DFT results

cubic HfPdAgAl (#216), point defect Sn<sub>Al</sub>, 1 in 8
functional: PET-MAD-S 1.6 (machine-learned potential)
substitutional energy: 0.43 eV